{"compound": "Mg-Zr-Cu compound Mg14ZrCu", "space_group": "No. 187", "method": "r²SCAN", "interband ε_2 at 0.5 eV": 128, "interband ε_2 at 0.75 eV": 94, "interband ε_2 at 1 eV": 76, "interband ε_2 at 1.25 eV": 50, "interband ε_2 at 1.5 eV": 35, "interband ε_2 at 2 eV": 18}
{"compound": "La-Au-Ga-Sn compound LaAu5Ga2Sn", "space_group": "No. 123", "method": "r²SCAN", "interband ε_2 at 0.5 eV": 73, "interband ε_2 at 0.75 eV": 43, "interband ε_2 at 1 eV": 33, "interband ε_2 at 1.25 eV": 30, "interband ε_2 at 1.5 eV": 18, "interband ε_2 at 2 eV": 18}
{"compound": "Ag-Al compound Ag7Al3", "space_group": "No. 6", "method": "r²SCAN", "interband ε_2 at 0.5 eV": 109, "interband ε_2 at 0.75 eV": 54, "interband ε_2 at 1 eV": 30, "interband ε_2 at 1.25 eV": 26, "interband ε_2 at 1.5 eV": 20, "interband ε_2 at 2 eV": 13}
{"compound": "Ta-Mo-Rh compound Ta3Mo2Rh", "space_group": "No. 65", "method": "r²SCAN", "interband ε_2 at 0.5 eV": 64, "interband ε_2 at 0.75 eV": 46, "interband ε_2 at 1 eV": 43, "interband ε_2 at 1.25 eV": 42, "interband ε_2 at 1.5 eV": 41, "interband ε_2 at 2 eV": 38}
{"compound": "L21 SmAg2In", "method": "r²SCAN", "interband ε_2 at 3 eV": 12, "interband ε_2 at 5 eV": 7.7}
{"compound": "Sr4LaAg5", "space_group": "P4/mmm", "method": "r²SCAN", "interband ε_2 at 3 eV": 6.5, "interband ε_2 at 5 eV": 4.0}
{"compound": "Sc-Ir-Zn compound Sc3IrZn", "space_group": "No. 63", "method": "r²SCAN", "interband ε_2 at 0.5 eV": 76, "interband ε_2 at 0.75 eV": 56, "interband ε_2 at 1 eV": 38, "interband ε_2 at 1.25 eV": 30, "interband ε_2 at 1.5 eV": 21, "interband ε_2 at 2 eV": 12}
{"compound": "Ti-Pd-Pt compound TiPdPt2", "space_group": "No. 123", "method": "r²SCAN", "interband ε_2 at 3 eV": 33, "interband ε_2 at 5 eV": 6.6}